Calculated properties

crystal; space group; theory; result
BaAl3Ge2; C2/m; r2SCAN; enthalpy of formation -0.3 eV atom⁻¹
TmRhGe; Pnma; r2SCAN; "interband imaginary permittivity ε″ at 0.5 eV 38; interband imaginary permittivity ε″ at 0.75 eV 34; interband imaginary permittivity ε″ at 1 eV 28; interband imaginary permittivity ε″ at 1.25 eV 24; interband imaginary permittivity ε″ at 1.5 eV 19; interband imaginary permittivity ε″ at 2 eV 13"